DFT results

Within r2SCAN, tetragonal CoCuSn4 [P4/mmm] is found to have a softest optical mode frequency at q = 0 (negative if unstable) of 67.86 cm-1.